According to PBEsol, Si: the Si(001) surface with 1 Ge and 2 Si added, structure 7b0615 has a ΔE vs. initial structure of 0.44 eV.